PBE+U run on AlNbO4 [I-4m2] finished: hole mass (harmonic mean over directions) = 2.653 m_e
GLLB-SC run on Mg5ZnO6 [P31m, no. 157] finished: hole mass (harmonic mean over directions) = 1.396 m_e